Computed values

Formula & Space group & Method & Calculated minimum vertical gap between the valence and conduction bands [eV] \\
\hline
Ba2BiInO6 & Fm-3m & HSE & 0.86 \\